Mo(NH₂)Cl₂* decomposition to Mo(NH₂)Cl* + Cl* over Mo/N-terminated β-Mo₂N(001) / r2SCAN+rVV10//rev-vdW-DF2 (remark: the same calculation in rev-vdW-DF2 missed its lab check) / activation barrier from the adsorbed reactant: 0.04 eV
AsGa (#216), slip by 1/2[1-10] on the (111) plane, shuffle plane, 3% compression along the slip-plane normal, work done against that constant stress included / PBEsol on r2SCAN geometries (remark: not checked against measurements) / unstable stacking fault energy (relaxed only along the normal): 1156 mJ/m²
Mo(110) with 0.9 F/nm² on the terrace, etch step *MoOF + *F → MoOF2(g) (the Mo is an adatom, and takes F from the terrace), 1.12 nm² slab cell / r2SCAN+rVV10 (remark: not checked against measurements) / reaction energy (to the adsorbed products, before desorption): 0.53 eV
amorphous mixed oxide of indium, gallium and zinc in the atomic proportions 1:4:1, O atom (bonded to 1 In, 1 Ga and 2 Zn at 1.84 to 2.17 Å), pristine structure from quench run 1 / LAK on r2SCAN geometries (remark: such values missed their lab check; a learned potential made the glass) / quadrupole coupling C_Q of ¹⁷O: -3.05 MHz
amorphous InGaZnO₄ generated with a cooling rate of 3 K/ps, O atom (neighbours Ga at 1.85 Å (which has 3 O), Ga at 1.90 Å (5 O), Zn at 1.98 Å (5 O); 3.13 Å from the defect) at an O vacancy (charge +1; the missing O was bonded to 1 In, 1 Ga and 2 Zn; nearest metals Ga at 1.8 Å, Zn at 2.1 Å, Zn at 2.5 Å, In at 2.6 Å and Ga at 3.5 Å) / DFT (r2SCAN) (remark: a learned potential made the glass; it may ionize in a larger cell; this form is never the stable one in HSE06) / net s spin on the atom (in its PAW sphere): 0.006 electrons / net p spin on the atom (in its PAW sphere): 0.049 electrons
w-AlN:Lu with Lu at 16.7% of cation sites, (0001) film, biaxial strain ε = -3%, one quasi-random cation arrangement in an Al₄₀Lu₈N₄₈ cell / DFT (r2SCAN) (remark: not checked against measurements) / lattice constant a: 3.115 Å / lattice constant c: 5.175 Å
gas-phase reaction Al(C2H5)2(MeCp) → Al(C2H5)(MeCp)(CH2) + CH3 / a collision-limit estimate on r2SCAN-D4//PBE0-D3(BJ) with Lindemann falloff (remark: not checked against measurements) / log10 of an upper bound on the rate constant in s⁻¹ (300 °C, in 100 Pa of N2): -9.1
HfO2 (Pca21), N on O's site, on the 4a site with 3 Hf + 1 O neighbours at a mean 2.21 Å / r2SCAN with HSE06 band edges (remark: the host's gap may be too narrow; this method missed its lab check) / transition level above valence band (0/-1): 2.32 eV / transition level below conduction band (0/-1): 3.76 eV
sodium interstitial in amorphous Zr₂Al₂O₇, charge state +1, averaged over cells / DFT (r2SCAN) (remark: a learned potential made the glass) / Bader charge of Na (at the start of migration): 0.86 e / net spin moment (at the start of migration): 0 μB / distance from Na to its nearest atom (at the start of migration): 2.12 Å / strain energy of the glass (at the start of migration): 0.96 eV
amorphous SiO₂ film surface with an areal OH density of 4.1/nm², Mo(CO)6 adsorbed on a full inhibitor layer of methanesulfonic acid (bound by MeSO3H + OH* → CH3SO3* + H2O; 3.4 per nm²), less one molecule per cell,, in-plane cell area 1.45 nm² / transition-state theory on ωB97M-V//r2SCAN+rVV10 (remark: not checked against measurements; one patch of a glass that a learned potential made; the slab has a lower form; with estimated vibrations) / Arrhenius activation energy of molecular desorption (250 °C): 0.80 eV / log10 of the rate constant of molecular desorption in s⁻¹ (150 °C): 6.9 / log10 of the rate constant of molecular desorption in s⁻¹ (250 °C): 8.8 / log10 of the rate constant of molecular desorption in s⁻¹ (350 °C): 10.0
Ru(10-10) + 13.1 O/nm² (adsorbed on the bare surface), 0.92 nm² slab cell / RPBE//r2SCAN+rVV10 (remark: r2SCAN+rVV10 missed its lab check on level shifts; r2SCAN+rVV10's magnetism here may be an artefact) / work function: 6.56 eV / change in work function from the unmodified surface: 1.99 eV
GaN (wurtzite), Ca content 16.7% and Si content 16.7% of cation sites, zero stress, single Ga₃₂Ca₈Si₈N₄₈ SQS, monodomain state / hybrid DFT (HSE06) (remark: not checked against measurements) / piezoelectric constant e31: -0.47 C/m² / piezoelectric constant e15: -0.29 C/m² / piezoelectric constant e31,f of a clamped film: -0.65 C/m²
N vacancy near the interface of a SiO₂ layer on top of Si₃N₄, at a depth of 0.3 Å in amorphous Si₃N₄ from interface 2, 3-fold coordinated by Si / TASK (remark: one site in one model; shallow levels aren't counted) / stable charge with the Fermi level at the VBM of amorphous Si3N4: 1 e / stable charge with the Fermi level at the CBM of amorphous Si3N4: -1 e
AlTi (#123), S bound to the Ti vacancy, S with 4 Ti and 8 Al neighbors, including Ti vacancy formation, chemical potentials from gaseous S₂ for S and the pure element for Ti / RPBE on rescaled r2SCAN geometries (remark: not checked against measurements; run without spin, though r2SCAN would give the crystal moments) / solution energy (without zero-point energy): -0.16 eV / solution energy (with zero-point energy from r2SCAN): -0.14 eV
otherwise unpassivated Ge(001)-(2×1), reaction H* + H* → H2(g) (recombinative desorption) at the two atoms of one dimer (Ge-H and Ge-H), in-plane supercell area 2.56 nm² / r2SCAN+rVV10 (remark: other bonds change too; the surface rearranged as it relaxed) / zero-point correction to the activation barrier: -0.11 eV / zero-point correction to the reaction energy (to the separated products): -0.13 eV
the aqueous equilibrium [NbO(OH)2(H2O)3]⁺ ⇌ [NbO(OH)3(H2O)2] + H⁺ / PBE0-D3(BJ)/SMD//B3LYP-D4 with no outer waters and a literature proton hydration energy (remark: the same calculation in ωB97M-V/SMD missed its lab check; the method's mean absolute error on like measurements is 4.1 log units) / pKa at 25 °C: 0.9
w-GaN:Y with Y at 16.7% of cation sites, (0001) epitaxial film, biaxial strain of +1%, alloy modelled by one Ga₄₀Y₈N₄₈ SQS, spatially uniform P reversal passing through hexagonal BN-like layers / r2SCAN+rVV10 (remark: this method missed its lab check; real films switch at far lower fields) / intrinsic coercive field from the path's steepest slope (forward): 34.0 MV/cm / intrinsic coercive field from the path's steepest slope (backward): 34.1 MV/cm
amorphous HfO₂ on an amorphous InGaZn₄O₇ substrate, Hf atom (bonded to 5 O at 1.94 to 2.19 Å; 0.6 Å into the amorphous HfO2 from the interface) in a stack / PBEsol ΔSCF on HSE06 geometries (remark: atoms' shifts narrowly missed their lab check; one small model of the interface; the frozen core made Hf's shifts 21% too large in test molecules) / core-level Hf 4f binding-energy shift (relative to the mean line inside the amorphous HfO2): -0.28 eV / initial-state part of the Hf 4f shift (relative to the mean line inside the amorphous HfO2): -0.33 eV / final-state (screening) part of the Hf 4f shift (relative to the mean line inside the amorphous HfO2): 0.05 eV
gaseous NbF3Cl2⁺, doublet, cation of: dichlorotrifluoroniobium / ωB97X-D3(BJ) / shortest Nb-F distance (center to ligand): 1.789 Å / longest Nb-F distance (center to ligand): 1.805 Å / shortest Nb-Cl distance (center to ligand): 2.358 Å / longest Nb-Cl distance (center to ligand): 2.404 Å / Cl-Nb-Cl angle: 64 degrees / smallest Cl-Nb-F angle: 86 degrees
V_O with added H near the a-HfO₂/a-In₃GaZn₂O₈ interface, 0.0 Å into the a-HfO₂ from interface 2 / HISS (remark: one site in one model; shallow levels aren't counted; the passivant doesn't stay bonded at the defect; includes a wider rearrangement of the stack) / stable charge across the gap of amorphous In3GaZn2O8: 3 e
AlOs (#221), antisite mixing between the sublattices, long-range order parameter S = 0.75, with 1 fully ordered and 0 fully disordered / r2SCAN on PBEsol geometries (remark: run without spin, though such a defect may be magnetic) / density of states at the Fermi level: 0.52 states/(eV atom) / energy above the perfect crystal: 0.115 eV/atom
180° wall between polar domains on the (10-10) plane of wurtzite ZnO, IDB* zigzag inversion domain boundary, +1% biaxial strain perpendicular to the c axis / HSE06 on r2SCAN+rVV10 geometries (remark: not checked against measurements; small changes of the gap are unreliable) / calculated band gap (of a single domain, on the supercell's k-mesh): 2.5 eV / calculated band gap (with the walls, on the supercell's k-mesh): 2.5 eV / valence band edge relative to a single domain's: 0.02 eV / conduction band edge relative to a single domain's: 0.02 eV
gas-phase reaction GeH3(NH2) → GeH2(NH2) + H / a collision-limit estimate on ωB97M(2)//PBE0-D3(BJ) (remark: not checked against measurements) / log10 of an upper bound on the high-pressure rate constant in s⁻¹ (200 °C): -21.1 / log10 of an upper bound on the high-pressure rate constant in s⁻¹ (300 °C): -14.5 / log10 of an upper bound on the high-pressure rate constant in s⁻¹ (400 °C): -9.9
4H-SiC (P63mc), interstitial Ir, net spin 1 μB at charge 0 and 0 μB at charge -1 / hybrid DFT (HSE06) / transition level above valence band (0/-1): 1.98 eV / transition level below conduction band (0/-1): 1.16 eV
Si (#227), Si primary knock-on atom (PKA), 144-atom cell, T = 0 K, struck atom bound to 4 Si atoms, initial momentum tilted about 3° from [211] and 22° from the direction of a bonding partner, Si atom 2.2 Å forward along the recoil axis at a lateral offset of 0.9 Å / r2SCAN molecular dynamics / greatest kinetic energy of any other atom (after a recoil of 17.2 eV): 7.9 eV
AlN (wurtzite), Be content 25% and Hf content 25% of cation sites, zero external stress, random alloy modelled by one Al₂₄Be₁₂Hf₁₂N₄₈ SQS / r2SCAN+rVV10 (remark: not checked against measurements) / lattice constant a: 3.213 Å / lattice constant c: 4.825 Å
gaseous tris(acetylacetonato)indium (In(acac)3), C atom (bonded to O and 2 C; one of 6 alike), isolated molecule / r2SCAN on r2SCAN+rVV10 geometries / Bader charge of C (ground state): 0.77 e / Bader charge of C (with the core hole, counting its charge): -0.35 e
reaction Ni(iPr-amd)2* → Ni(iPr-amd)* + iPr-amd* on Al/Ni-terminated NiAl(110) precovered with 0.6 iPr-amd per nm², 1.64 nm² cell, iPr-amd: N,N'-diisopropylacetamidinate / harmonic transition-state theory on optB88-vdW//rev-vdW-DF2 (remark: the same calculation in rev-vdW-DF2 missed its lab check on clean surfaces' barriers; the barrier may be far too high, as the top wasn't joined to the reactant; any barrier to entering the layer is left out; no saddle, as the path falls straight to the products; may be too fast, as any rise to the separated fragments isn't counted) / log10 of the reaction probability per collision from the gas (300 °C, if the layer doesn't block it): -0.4
the gas-phase reaction TaMe5 + H2S → TaMe4(SH) + CH4 / ωB97M(2)//PBE0-D3(BJ) (remark: not checked against measurements) / reaction enthalpy at 298 K: -129.7 kJ/mol
Rh (#225), Al randomly substituted for Rh, defect-to-lattice-site ratio 12.0:100 / DFT-PBEsol / density of states at the Fermi level: 1.1 states/(eV atom)
gas-phase dipolar dissociation e⁻ + CoI(CO)₂ → CoI(CO)⁻ + CO⁺ + e⁻ / B2GP-PLYP-D3(BJ)//ωB97X-D3(BJ) (remark: not checked against measurements) / thermochemical threshold energy at 0 K: 13.60 eV
the gas-phase dissociative ionization e⁻ + Hf(SiCl3)Cl3 → Hf(SiCl3)Cl2 + Cl⁺ + 2 e⁻ / PBE0-D3(BJ)//ωB97X-D3(BJ) (remark: not checked against measurements) / thermochemical threshold energy at 0 K: 18.37 eV